First-principles data

crystal & space group & system & method & remark & result \\
\hline
zinc-blende AlP & F-43m & Ca on Al's site & DD-RSH-CAM & this method missed its lab check on levels & free-to-bound emission linewidth at 300 K (electron capture in charge state 0) 0.34 eV \\
V_O with 2 added H near the a-La$_2$O$_3$/a-SiO$_2$ interface & - & 6.0 Å into the a-SiO$_2$ from interface 1 & HISS & one site in one model; the passivant doesn't stay bonded at the defect; includes a wider rearrangement of the stack; an unsure charge correction; not checked against measurements & binding energy of 2 H relative to free atoms (positive = bound), with the Fermi level at the valence band maximum of amorphous La$_2$O$_3$ 9.39 eV \\
hydroxylated wz-ZnO(0001) (5.6 μ-OH nm⁻²) & - & surface O atom (bonded to 2 H and Zn; donating an H bond to O; 0.6 Å above the adsorbate-free surface's top heavy atom) beside reacted trisilylamine (split into H8NSi3 (on O and Zn) and H (on Zn)), adsorbed at a surface density of 0.92 × 10¹⁴ per cm² & PBEsol ΔSCF on r²SCAN+rVV10 geometries & its lab check passed, but had no case like this; the slab has an unscreened polarization field; the slab's own field lowers the top's lines by roughly 0.2 eV against the substrate's; other products may be lower & E$_B$(O 1s) (adsorbate-free surface E$_{vac}$ = 0, calibrated to one experimental line) 536.47 eV; ΔBE(O 1s) vs. the substrate peak 2.95 eV \\
gas-phase protolysis Ru(CH2CHCH2)2(cod) + CH3OH → Ru(CH2CHCH2)(CH3O)(cod) + CH3CHCH2 & - & cod: 1,5-cyclooctadiene & PW6B95-D3(BJ)//ωB97X-D3(BJ) & the same calculation in ωB97M-V missed its lab check on activation energies & enthalpy of activation at 298 K (singlet pathway, from separated reactants) 84.4 kJ mol⁻¹ \\
amorphous oxide of In and Ga in the atomic ratio 3:1 & - & O atom (neighbours Ga at 1.94 Å (which has 5 O), In at 2.05 Å (6 O), In at 2.09 Å (6 O)), defect-free quenched configuration #7, spectral broadening 1 eV, measured ZnO peak used as the energy calibration standard & r²SCAN with half a core hole & such values missed their lab check; a learned potential made the glass & rising-edge energy at 0.25 Mb in the O K-edge absorption spectrum 531.49 eV; intensity-weighted mean energy of the O K-edge absorption (528–548 eV) 538.79 eV; X-ray absorption peak energy E$_p$ (O K edge, 1st of 3 peaks) 534.0 eV; O K-edge photoabsorption peak location (no. 2 of 3) 537.5 eV; oxygen K-edge NEXAFS peak position (3rd peak out of 3) 540.9 eV \\
GaAl3P4 & P-43m & vanadium (V, which isn't a vacancy) on Ga's site, an ordered alloy, with the pure elements as reservoirs & r²SCAN with HSE06 band edges & not checked against measurements & formation energy with the Fermi level at midgap 0.76 eV; preferred defect charge q with the electron chemical potential at mid-gap 0.00 e \\
bare alpha-Al$_2$O$_3$ (0001) & - & surface O atom (bonded to 3 Al, and to Ti of the adsorbate; 0.1 Å below the adsorbate-free surface's top heavy atom; O-Al 1.83 to 2.07 Å, O-adsorbate Ti 1.97 Å; one of 2 alike) beside intact adsorbed TiBr4, adsorbed at a surface density of 0.73 × 10¹⁴ per cm² & r²SCAN on r²SCAN+rVV10 geometries & partly dissociated, with a bond stretched by over 18% & Bader atomic charge q(O) in the electronic ground state -1.51 e; net Bader charge of the core-ionized oxygen atom, core-hole charge included -0.93 e; peak-to-peak variation of the initial-state oxygen 1s shift among like atoms 0.12 eV \\
e + WF$_4$(NH$_2$) → F + WF$_3$(NH$_2$)+ + 2e (dissociative ionization, gas phase) & - & - & CCSD(T)//ωB97X-D3(BJ) & not checked against measurements & 0 K thermochemical threshold energy 13.08 eV \\
gaseous YCp2(SH) & - & name: bis(cyclopentadienyl)(sulfanyl)yttrium & ωB97M-V without VV10//ωB97X-D3(BJ) & not checked against measurements & mean static electronic polarisability 24.0 Å^3 \\
reaction Rh(C2H4)2(acac)* → Rh(CH3C(O)CHC(CH2)O)(C2H4)2* + H* on Rh(111) precovered with 15.9 Zn per nm² & - & 1.57 nm² cell, acac: acetylacetonate & RPBE//rev-vdW-DF2 & it binds differently on the clean surface & transition-state energy relative to that on the clean surface, both referenced to the gas phase 1.90 eV \\
GaN & - & (Zn$_{Ga}$ + F$_{i}$) complex, charge 0, C1 symmetry, local vibrational mode: the 2nd highest of 2, mainly a stretch of Zn-F, in a phonon gap & RPBE at r²SCAN's lattice & its lab check passed, but had no case like this; the structure may be metastable in r2SCAN & harmonic vibrational frequency (72-site supercell, single k-point) 385 cm^-1 \\
wurtzite AlN with Li on 2.08% of the cation sites and Hf on 4.17% of the cation sites & - & stress-free, one quasi-random Al45Hf2LiN48 cell, uniform polarization reversal through the layered hexagonal structure & PBEsol & the same calculation in r2SCAN+rVV10 missed its lab check; real films switch at far lower fields & intrinsic coercive field from the maximum slope of the switching path, forward 21.7 MV/cm; homogeneous-switching coercive field from the path's steepest slope, backward 21.6 MV/cm \\
Ge at the Σ11 (113)[1$\bar{1}$0] symmetric tilt grain boundary of fcc Ir & - & Ir-site substitution at the loosest site, GB area per solute 0.86 nm² & r2SCAN & this method missed its lab check & segregation energy relative to a substitutional site in bulk Ir (negative = favorable segregation) -0.12 eV \\
Ba-substituted polar orthorhombic Hf$_{0.5}$Zr$_{0.5}$O$_2$ with Ba on 3.12% of cation sites and 1.56% of the O sites vacant to compensate it & - & (001) film, +2% biaxial strain, Zr$_{16}$Hf$_{15}$BaO$_{63}$ SQS cell, homogeneous polarization switching with polar and spacer layers interchanged & r2SCAN & the same calculation in r2SCAN+rVV10 missed its lab check; real films switch at far lower fields & intrinsic coercive field from the maximum slope of the switching path, forward 17.5 MV/cm; homogeneous-switching coercive field from the path's steepest slope, backward 15.3 MV/cm \\
interstitial Ga near the interface of a-SiO$_2$ on a-InGaZnO$_4$ (interface model 2) & - & 2.3 Å inside a-SiO$_2$ from interface 2, O coordination number 5 (q = +3) and 1 (q = +1) & HISS & one site in one model; a metastable level in HSE06; its depth differs with its charge; the same calculation in HSE06 missed its lab check & trap energy E$_T$ − E$_V$ for the +2/+1 transition, with respect to the a-InGaZnO$_4$ valence band 2.24 eV \\
P42/nmc tetragonal Hf$_{0.25}$Zr$_{0.75}$O$_2$, Gd on 6.25% of cation sites, compensating O vacancies on 1.56% of O sites & - & zero stress, one Zr$_{23}$Hf$_7$Gd$_2$O$_{63}$ special quasirandom structure (SQS) & r2SCAN & not checked against measurements & shortest axis of the pseudocubic unit cell 5.115 angstrom; b$_{pc}$ (a$_{pc}$ ≤ b$_{pc}$ ≤ c$_{pc}$) 5.120 angstrom; longest edge of the pseudocubic cell 5.209 angstrom \\
amorphous In-Ga-Zn oxide (In:Ga:Zn = 1:4:1) & - & O atom (neighbours Ga at 1.82 Å (which has 4 O), Zn at 1.87 Å (4 O), Zn at 1.95 Å (4 O)), defect-free, quenched sample 6, rearranged to a lower form, 1 eV broadening, energy scale calibrated to ZnO's measured peak & LAK with a full core hole on r²SCAN geometries & such values missed their lab check; a learned potential made the glass & rising-edge energy at 0.25 Mb in the O K-edge absorption spectrum 532.21 eV; intensity-weighted mean energy of the O K-edge absorption (528–548 eV) 538.30 eV; O K-edge absorption peak energy (single peak) 535.8 eV \\
substitutional Ge on the W site in amorphous Ru$_{46}$W$_{28}$N$_{26}$ & - & sample mean, one value per site & RPBE on r²SCAN geometries & not checked against measurements; a learned potential made the glass; only 1 site gave a value; sites were chosen for an easy hop of the host's atom & impurity–vacancy binding energy with a neighboring V_W (positive values mean attraction) -0.51 eV; relative activation energy for vacancy hopping vs W (barrier difference less binding) 0.07 eV \\
amorphous oxide of In and Zn in the atomic ratio 1:1 & - & Zn atom (bonded to 4 O; 3.95 Å from the defect) at interstitial H (charge -1; as a hydroxyl; nearest metals In at 2.2 Å, Zn at 2.3 Å, Zn at 2.3 Å, Zn at 2.5 Å and Zn at 2.8 Å) & r2SCAN & not checked against measurements; a learned potential made the glass; it may ionize in a larger cell; metals trap two of the electrons, and in HSE06 such forms are almost never as stable as charge +1; without the cell's charged background, about 0.2 eV higher per unit of positive charge; with the core hole its sign may differ & Zn 1s XPS binding energy shift (initial-state approximation) referenced to the mean of all Zn sites in the defect-free film 0.07 eV; change in the atom's initial-state Zn 1s binding energy on introducing the defect -0.12 eV \\
initially bare Ru(10-10), after adsorbing 17.4 H per nm² & - & 0.92 nm² cell & r²SCAN+rVV10 & r2SCAN+rVV10's magnetism here may be an artefact; this method missed its lab check on level shifts & work function 5.20 eV; work function change relative to the unmodified surface 0.34 eV \\
SiC & P6$_3$mc, hexagonal & chlorine replacing carbon at the silicon-core 90° Shockley partial basal dislocation, 4H polytype, Burgers vector 1/3⟨1-100⟩, line along ⟨11-20⟩, glide plane (0001), core structure: glide set, with the double-period reconstruction, one defect per 12.3 Å of line & r2SCAN & not checked against measurements & +1/0 charge-state transition energy in the bulk crystal, away from the dislocation, referenced to the bulk valence band edge 2.05 eV; 0/-1 charge-state transition energy in the bulk crystal, away from the dislocation, referenced to the bulk valence band edge 2.45 eV \\
a bilayer of H-WSeTe (Se-W-Te from the bottom) in AbA BaB stacking & - & sites lettered from the bottom, anions in capitals & HSE06 on r²SCAN+rVV10 geometries & not checked against measurements & calculated E$_g$ 1.1 eV \\
WPt2 & Immm & (101) top surface, current along [010], single crystal with fully diffuse surfaces & r²SCAN + a Boltzmann size-effect model & not checked against measurements; its bulk resistivity comes from a calculation that missed its lab check & square-wire resistivity at 295 K and 5 nm linewidth 46.6 micro-ohm cm; square-wire resistivity at 295 K and 10 nm linewidth 33.3 micro-ohm cm; square-wire resistivity at 295 K and 20 nm linewidth 26.7 micro-ohm cm \\
bare AlN (10$\bar{1}$0) surface & - & reaction N2H4(g) → N2H3* + H* (dissociative adsorption; N2H3 goes to the Al atom and H to the N atom) at two top atoms that face each other across a trough (bare Al and bare N), periodic cell with a 1.23 nm² cross section & r²SCAN+rVV10 & - & length of the new nitrogen–aluminum bond in the reaction product 1.90 angstrom; length of the new hydrogen–nitrogen bond in the reaction product 1.03 angstrom \\